With PBEsol ΔSCF on r2SCAN+rVV10 geometries, we obtain for a surface Ru atom (bonded to O and 9 Ru, and to I of the adsorbate; 1.1 Å below the adsorbate-free surface's top heavy atom; one of 4 alike) beside reacted SiI4 (split into ISi (on O and Ru) and 3 × I (on Ru)) on Ru(0001), with a quarter layer of O in hcp hollows (2×2) (coverage 0.99 per nm²) (remark: its lab check passed, but had no case like this; other products may be lower) a core-level Ru 3d5/2 binding energy (from the Fermi level, calibrated to one measured line) of 280.03 eV and a core-level Ru 3d5/2 binding-energy shift (relative to the substrate's own line) of 0.04 eV.